[DFT-r2SCAN] zinc platinum oxide ZnPt₃O₇ in No. 173: K_0 = 83 GPa